Calculated properties

reaction SiH* → H* + Si* on Si-terminated Mo3Si(110) precovered with 5.9 O per nm², 1.35 nm² cell
functional: RPBE//rev-vdW-DF2
remark: the layer rearranges into a higher form than its reference, and a lower one may exist
activation energy (Ea) relative to the adsorbed reactant state: 0.59 eV
reverse activation barrier from the separately adsorbed products: 0.38 eV
TS energy shift, covered minus clean surface, gas-referenced: 0.43 eV

reaction Al(C2H5)3* → Al(C2H5)2* + C2H5* on Al/Sc-terminated Al3Sc(111) precovered with 2.5 (MeCp) per nm², 2.03 nm² cell
functional: harmonic transition-state theory on r2SCAN+rVV10//rev-vdW-DF2
remark: the same calculation in rev-vdW-DF2 missed its lab check on clean surfaces' barriers; the surface itself rearranges; the layer rearranges into a higher form than its reference, and a lower one may exist; may include a further rebuilding of the surface; may be too fast, as any rise to the separated fragments isn't counted
decadic logarithm of the forward rate coefficient in s⁻¹ at 200 °C: -0.1
decadic logarithm of the forward rate coefficient in s⁻¹ at 300 °C: 1.7
decadic logarithm of the forward rate coefficient in s⁻¹ at 400 °C: 3.0

Ni3Si (Pm-3m), substitutional Ir impurity at the Si site (Ir_Si), rich limits set by the pure elements or spontaneous vacancies, ignoring other compounds
functional: optB86b-vdW on r2SCAN geometries
remark: not checked against measurements
dissolution energy of Ir from bulk Ir (Ni-rich): 1.03 eV
dissolution energy of Ir from bulk Ir (Si-rich): 2.83 eV

H-covered C(110) diamond, reaction Cl(g) + H* → HCl(g) (abstraction by a radical) at a surface C atom, 1.07 nm² cell
functional: r2SCAN+rVV10
remark: not checked against measurements
energy change on going from the separated reactants to the separated products: -0.42 eV

H-passivated Si(111) (one H per top Si) after 7.8 per nm² of H-to-F exchange, one impact of a neutral 25 eV Ar atom, incident along the normal, aimed at a point 0.1 Å from the highest Si atom, on a line that passes 0.10 Å from F 1.6 Å above the top and 0.10 Å from Si at the top, slab at 0 K, at the moment of the greatest force on the projectile
functional: r2SCAN meta-GGA
remark: not checked against measurements; one trajectory, not a mean
potential energy relative to the slab at rest and the projectile at infinity: 12.26 eV

HfSiO4 (I41/amd), Mn on Hf's site, charge +1, spin 2, about Cs symmetry, nucleus: Hf with 8 O at 2.06 to 2.38 Å, 3.9 Å from the atom with the most spin
functional: DD-PBE0 on HSE06 geometries
remark: hardly checked against measurements for such a metal; the ground state is unsure; the isotropic part lacks core polarization
A_iso(¹⁷⁷Hf): -3.40 MHz
axial part (A∥ − A_iso)/2 of the ¹⁷⁷Hf hyperfine tensor: -0.05 MHz

dissociation of adsorbed CH3CH2OH into adsorbed CH3CHOH and H on the Ru(0001) surface precovered with 1.9 MeCp ligands per nm², 1.59 nm² cell
functional: harmonic transition-state theory on RPBE//rev-vdW-DF2
remark: the reactant is unbound in this method, so this means little
decadic logarithm of the forward rate coefficient in s⁻¹ at 200 °C: 4.2
decadic logarithm of the forward rate coefficient in s⁻¹ at 300 °C: 5.7
decadic logarithm of the forward rate coefficient in s⁻¹ at 400 °C: 6.8

rupture of the boron–oxygen bond of B(OH)2–OSi(OH)3, a molecular model of borosilicate glass, through H3O⁺-mediated acid hydrolysis in water, 4 further explicit waters, etchant at 1 mol/L, associative path
functional: ωB97M-V/SMD//B3LYP-D4
remark: this method missed its lab check; probably too high, as the hydronium must stay beside the bond
electronic energy ΔE of the prereaction complex referenced to the free reactants: -45.8 kJ mol⁻¹
Eel(TS1, B-O formation) − Eel(separated reactants): -15.0 kJ mol⁻¹
electronic energy of INT1 (adduct) relative to the isolated reactants: -29.8 kJ mol⁻¹
electronic energy of the second transition state (hydrogen transfer) with respect to the isolated reactants: -10.1 kJ mol⁻¹
relative electronic energy of the second intermediate (adduct, separated reactants set to zero): -10.6 kJ mol⁻¹
electronic energy at the third saddle point (breaking B···O bond, transfer of H) with the separated reactants taken as zero: -6.0 kJ mol⁻¹

Si_2O≡Si dangling bond near the Si(001)/HfSiO4 interface, 0.6 Å into the Si from interface 2, the lower (001) face of Si against HfSiO4, total charge 0, reaction: Si-H → H in one of that atom's back bonds
functional: HSE06 hybrid DFT
remark: one path at one site in one model; this method missed its lab check
barrier for the forward reaction: 2.11 eV
reverse activation energy: 0.12 eV
energy of reaction (final minus initial state): 1.99 eV

an adlayer of N(CH3)2 on Al-terminated D023-ZrAl3(110), 1.47 nm² cell
functional: rev-vdW-DF2
work function for an areal density of 4.8 adsorbates per nm²: 3.44 eV
q_Bader per adsorbate (average, 4.8 nm⁻²): -0.87 e
work function for an areal density of 5.4 adsorbates per nm²: 3.32 eV
work function for an areal density of 6.1 adsorbates per nm²: 3.19 eV
q_Bader per adsorbate (average, 6.1 nm⁻²): -0.90 e

wurtzite GaN (P63mc), Zn on Ga's site next to Zn on Ga's site, charge 0, spin 1, about Cs symmetry, nucleus: N with 2 Ga at 1.93 Å and 2 Zn at 2.06 Å, with the most spin
functional: HSE06 hybrid DFT
remark: probably depends on the cell's size
nitrogen-14 hyperfine interaction tensor eigenvalue closest to zero: 0.77 MHz
nitrogen-14 hyperfine interaction tensor eigenvalue with the middle absolute value: -4.84 MHz
¹⁴N HFC tensor principal value of greatest magnitude: 34.4 MHz
core polarisation term of the ¹⁴N isotropic HFCC: -15.3 MHz

elementary step Rh(Me-amd)(CO)2* → Rh(CO)2* + Me-amd* on the Rh(111) surface, Me-amd: N,N'-dimethylacetamidinate
functional: harmonic transition-state theory on r2SCAN+rVV10//rev-vdW-DF2
remark: the same calculation in rev-vdW-DF2 missed its lab check on barriers; a ligand is bound by another atom than usual; the slab's lower magnetic state isn't used
decadic logarithm of the forward rate coefficient in s⁻¹ at 200 °C: 9.4
decadic logarithm of the forward rate coefficient in s⁻¹ at 300 °C: 9.9
decadic logarithm of the forward rate coefficient in s⁻¹ at 400 °C: 10.3
log10 of the reverse reaction rate per site in s⁻¹ at unit coverages and 300 °C: 8.7